Calculated properties

α-cristobalite SiO₂(101) with 4.9 NH₂ per 100 Å², etch step (*O)2SiF2 + HF(g) + H2O(g) → (*O)SiF3 + *OH + H2O(g) (HF breaking the Si-O back bond, with H2O as the proton's relay; once the site has reacted with 1 HF), 1.63 nm² cell by r²SCAN+rVV10 (remark: not checked against measurements; the surface is metastable, as it has a lower form) => ΔE_ads of the co-adsorbed reactant pair (negative if favorable) -1.34 eV, E_rxn (non-interacting products minus non-interacting reactants) -0.32 eV, reaction energy from separated reactants to separated products at the most favorable site found -0.50 eV, energy change on forming the adsorbed products from the separated reactants -1.01 eV
monoclinic HfO₂, complex formed by a tantalum substitutional on hafnium and a strontium substitutional on hafnium (Ta(Hf)–Sr(Hf)), charge -2, spin 1/2, about C1 symmetry by r²SCAN on HSE06 geometries => total hafnium spin population 0.11 electrons, total oxygen spin population 0.26 electrons, total strontium spin population 0.00 electrons, total tantalum spin population 0.63 electrons